Crystal, Space group, Method, Formation energy [eV per atom]
Pd6B, Pmn21, DFT (r2SCAN), -0.16
FeCo3, Pm-3m, DFT (r2SCAN), -0.01
Mg9Zn3GeSe13, R3, DFT (r2SCAN), -1.19
Rb15Sc7Ir8O30, C2/m, hybrid DFT (HSE06), -1.77